Calculated properties

| compound | space group | case | functional | remark | result |
|---|---|---|---|---|---|
| Ni8SiP2 | P-3, trigonal | - | r2SCAN meta-GGA | the crystal is unstable | exothermicity of the reaction with Mg(s) 1.31 eV per Mg atom |
| Hf2NiAl3 | R-3m, rhombohedral | - | r2SCAN meta-GGA | - | exothermicity of the reaction with Mg(s) 0.00 eV per Mg atom; mass of Mg taken up in step 1 relative to initial sample mass 0.0 % |
| YCoC | P4_2/mmc, tetragonal | species: Mg, start: crystal | r2SCAN meta-GGA | - | exothermicity of the reaction with Mg(s) 0.00 eV per Mg atom; mass of Mg taken up in step 1 relative to initial sample mass 0.0 % |
| L12 yttrium trialuminide | Pm-3m, cubic | - | r2SCAN meta-GGA | - | exothermicity of the reaction with Mg(s) 0.00 eV per Mg atom; mass of Mg taken up in step 1 relative to initial sample mass 0.0 % |
| TaV2C | C222_1, orthorhombic | - | r2SCAN meta-GGA | - | exothermicity of the reaction with Mg(s) 0.00 eV per Mg atom; mass of Mg taken up in step 1 relative to initial sample mass 0.0 % |